Calculated properties

formula	space group	case	theory	remark	result	observed
Mn2STe(11-20)	No. 160	4.2 Å film	PBE	-	average nearest-neighbor distance 2.437 angstrom; extent of the slab's atomic coordinates along the surface normal 2.952 angstrom; minimum interatomic distance 2.352 angstrom	-
TiGe2O6	No. 15	-	SevenNet-l3i5 (machine-learned potential)	-	mean atomic volume 13.3 Å3/atom	-
Al6SbP2As3	No. 157	-	PET-MAD-S 1.6 (machine-learned potential)	-	bulk modulus B0 68 GPa	-
AuCuIn2	No. 164	-	PBEsol	-	DOS near EF (about ±0.4 eV) 0.411 states/eV per atom	-
In3Ga9Te2SeS9	No. 157	-	PBE+D3(BJ)	-	lattice parameter a 6.509 angstrom; unit cell dimension c 16.01 angstrom	-
TiRuNiAl(110)	No. 99	6.4 Å film	r2SCAN	doubtful: it includes the strain energy of another functional's geometry	surface formation energy 2.08 J m-2	-
Si2GeSn(11-20)	No. 160	6.2 Å film, hydrogen-capped	PBE	-	ionization potential (IP) 4.78 eV	-
InGaSb2(11-20)	No. 156	6.7 Å film	r2SCAN+rVV10	doubtful: it includes the strain energy of another functional's geometry	surface formation energy 0.53 J m-2	-
Pd2Pt2Te3SeS4	-	sheet	HSE06@PBE	-	theoretical band gap 1.93 eV	-
silver bismuth sulphide(11-20)	No. 166	6.2 Å film	HSE06	-	theoretical band gap 1.29 eV	bulk AgBiS2 (phase not stated): band gap = 0.9 eV (reflectivity)
Ba2SrTi3O9	P4mm	neutral O vacancy (site 4 of 6), 30-atom cell	PBEsol	doubtful: the moment doesn't fit the electron count, so bands are partly filled on this k-mesh	theoretical max. energy gap near EF 1.560 eV; theoretical HOMO-LUMO gap 0.000 eV	-
YAl2Si2(11-20)	No. 164	6.3 Å film	WC	-	theoretical band gap 0.00 eV	bulk YAl2Si2 (CaAl2Si2 type, P-3m1): band gap = 0 eV (a metal, no gap)